First-principles data

* InGaZnO₄ (amorphous, quench rate = 270 K/ps), In atom (neighbours O at 2.03, 2.18, 2.19, 2.20, 2.23 and 2.28 Å; nearest metal Ga at 3.11 Å; 4.41 Å from the defect) at an O vacancy holding one H (charge 0; as H on metal; the missing O was bonded to 2 In and 1 Ga; nearest metals In at 2.0 Å, Zn at 2.2 Å, Zn at 2.6 Å, Zn at 2.7 Å and Ga at 2.9 Å): LAK on r2SCAN geometries (remark: not checked against measurements; a learned potential made the glass; it may ionize in a larger cell; the isotropic part lacks core polarization) isotropic hyperfine constant A_iso of ¹¹⁵In 97.0 MHz, smallest-magnitude eigenvalue of the In-115 hyperfine matrix 94.0 MHz, ¹¹⁵In HFCC (intermediate-magnitude principal component) 94.0 MHz, largest-magnitude principal value of the ¹¹⁵In hyperfine tensor 103 MHz